DFT results

HSE06 predicts that wurtzite-kesterite Ag$_2$ZnSiS$_4$ has a shortest Si–X distance (X in the first shell) of 2.127 angstrom and a maximum distance from Si to its first-shell neighbors of 2.135 angstrom.
GGA-PBEsol predicts that copper manganite (space group Fd-3m, cubic) (FM configuration) has a net magnetization of 0.71 μB/atom.
r2SCAN+D3(BJ) predicts that Ca6SO2I6 (space group P-31m) has a theoretical density of 4.131 g/cm3, a nearest-neighbor distance averaged over all atoms of 2.775 angstrom, a lattice parameter a of 6.947 angstrom, a cell parameter along the c axis of 10.25 angstrom and a ⟨d$_{NN}$⟩ (I site, 3-fold coordination) of 3.050 angstrom.
optB88-vdW predicts that Rb$_3$TaSeTe$_3$ (space group R3m, rhombohedral) has an atomic volume of 40.7 A^3/atom.
HSE06 gives ScGaAl$_2$N$_4$ (space group P1, triclinic) a calculated energy band gap of 4.50 eV.
LDA gives PuGaSn (space group P6/mmm, hexagonal) a calculated energy band gap of 0.00 eV.
LDA predicts that Si$_2$Te (space group Cmcm, orthorhombic) has a calculated energy band gap of 0.00 eV.
r²SCAN gives Sr$_2$HgGe (space group Fm-3m, cubic) a photon energy at which the absorption coefficient reaches 10 μm⁻¹ of 0.458 eV and an index of refraction n for 589 nm light of 1.778.